Calculated properties

EAM (force field) gives Ni<sub>3</sub>Cu<sub>4</sub> [#139] (remark: without LO-TO splitting) a highest phonon wavenumber at q = 0 (without LO–TO splitting) of 266 1/cm.